Simulation summary

A (211) slab of L21 Au2ZrIn was studied in r2SCAN, where its surface energy equals 1.19 J/m2.